According to r2SCAN+U, Ca2O6TaV in P-1 has a size of the spin moment per vanadium atom with spin-orbit interaction included of 1.48 μ_B.
According to r²SCAN, LaRh3Bi2 in P21/m has an unscreened free-carrier plasma energy ħω_p of 3.63 eV, a minimum principal-axis bare plasma energy ħω_p,min of 2.37 eV, a lowest plasmon energy of 11.60 eV, a plasmonic figure of merit −ε′/ε″ at 633 nm of 0.05, a fraction of incident sunlight absorbed by an opaque specimen of 46 % and a T_lum (film thickness 10 nm) of 34 %.
According to HSE, C15H13BrO3S in P2_1 has a computed direct gap E_g^dir of 2.52 eV and a computed fundamental gap including spin–orbit effects of 2.52 eV.
At the r²SCAN level, Ni6Zn2Zr3 in Im-3m shows a Ni NQCC (absolute value) of 6.41 MHz, a highest ν_NQR(Ni) of 3.41 MHz, a V_zz at the Zn nucleus of 2.16 ×10²¹ V/m², an asymmetry parameter η of the Zn EFG tensor of 0.00, a Zn NQCC (absolute value) of 6.37 MHz and a highest ν_NQR(Zn) of 1.91 MHz.
At the r2SCAN+rVV10 level, Br6Li2RbY in R3 shows an E_form of -1.93 eV/atom.
At the HSE level, Cs2Li2P2Se6 in C2/m shows a computed direct gap E_g^dir of 2.45 eV and a computed fundamental gap including spin–orbit effects of 2.40 eV.
According to r²SCAN, AlHfPt6 in P4/mmm has an average Hf Bader charge of 2.00 e, an average Pt Bader charge of -0.68 e and an average Al Bader charge of 2.10 e.
According to r²SCAN, CaN6Y3Zr2 in C2/m has a real part of the relative permittivity at 633 nm of 5.1 and an ε″(633 nm) of 0.55.